Calculated properties

Compound & System & Theory & Remark & Quadrupole coupling C_Q of ¹⁷O [MHz] \\
\hline
amorphous oxide with a metal composition of In:Ga:Zn = 2:1:3 & O atom (bonded to 3 In and 1 Zn; 2.66 Å from the defect) at an O vacancy (charge +2; the missing O was bonded to 2 In and 1 Zn; nearest metals Zn at 2.1 Å, In at 2.2 Å, In at 2.3 Å, In at 3.3 Å and Zn at 3.5 Å) & LAK on r²SCAN geometries & such values missed their lab check; a learned potential made the glass & -1.89 \\